DFT results

| Compound | Symmetry | Case | Functional | Remark | ⁹¹Zr hyperfine interaction tensor eigenvalue closest to zero [MHz] | Zirconium-91 principal hyperfine coupling (intermediate in magnitude) [MHz] | ⁹¹Zr principal hyperfine coupling constant of largest magnitude [MHz] |
|---|---|---|---|---|---|---|---|
| monoclinic ZrO2 | P21/c | La on Zr's site, charge +2, spin 3/2, about C1 symmetry, nucleus: Zr with 7 O at 2.01 to 2.35 Å, 6.66 Å from the atom with the most spin | HSE | a lower, rearranged state exists; the isotropic part is numerically unsure by about 3 MHz; the isotropic part lacks core polarization | 4.20 | 5.25 | 5.76 |
| HfZrO4 | Pc | Al on Zr's site, polar orthorhombic phase, Hf and Zr in alternate (001) planes, charge 0, spin 1/2, about C1 symmetry, nucleus: Zr with 7 O at 2.04 to 2.29 Å, 3.68 Å from the atom with the most spin | HSE | a lower, rearranged state exists; the isotropic part is numerically unsure by about 3 MHz; the isotropic part lacks core polarization | 2.11 | 2.30 | 2.62 |